DFT results

At the PET-OMat-S (machine-learned potential) level, a 2D sheet of TaWS2Se2 [Pm] (1L nanosheet) (remark: doubtful: it includes the strain energy of another functional's geometry) shows a ΔE_f of -0.82 eV per atom.
According to PET-MAD-S 1.6 (machine-learned potential), a 2D sheet of Al5GaSe6 has a ΔE_f of -0.80 eV per atom.
At the PW91 level, 2H-WS2 (remark: doubtful: it includes the strain energy of another functional's geometry) shows a ΔE_f of -0.82 eV per atom. When it is measured, the formation enthalpy is -259.4 kJ/mol (C7, 298.15 K).
At the GGA-PBEsol level, AlIn5P2As3Sb [Cm] shows a ΔE_f of -0.19 eV per atom.
According to DFT-LDA, Na2TaNbO6 [P4/m] has a ΔE_f of -3.00 eV per atom.
At the PBEsol+D3 level, Al2In4As5P [P1] (remark: doubtful: it includes the strain energy of another functional's geometry) shows a ΔE_f of -0.27 eV per atom.
At the MACE-MPA-0+D3(BJ) (machine-learned potential) level, ZnN2O6 [Pa-3] shows a ΔE_f of -0.77 eV per atom. In the lab, it shows a formation enthalpy of -483.7 kJ/mol (298 K).
According to PBE+D3, orthorhombic MgSiN2 [Pna21] (remark: doubtful: it includes the strain energy of another functional's geometry) has a ΔE_f of -1.27 eV per atom.